Simulation summary

compound & space group & case & functional & work function [eV] \\
\hline
Ca$_2$GaAl$_2$ & C2/m & (010) surface plane, 6.7 Å slab & DFT-HSE06 & 3.43 \\
PdTeI & P42/mmc & (001) surface, 5.6 Å film & r2SCAN+SOC & 4.99 \\